According to HSE06 on r2SCAN geometries, an O atom (bonded to 1 In, 1 Ga and 1 Zn; 3.18 Å from the defect) at an O vacancy holding two H (charge 0; as two H on metals; the missing O was bonded to 3 In and 1 Ga; nearest metals Ga at 1.9 Å, In at 2.3 Å, In at 2.4 Å, In at 2.8 Å and In at 3.6 Å) in InGaZnO4 (amorphous, low density, 5.53 g/cm³) (remark: such values missed their lab check; a learned potential made the glass; includes a lasting rearrangement of the glass) has a C_Q(¹⁷O) of 4.36 MHz.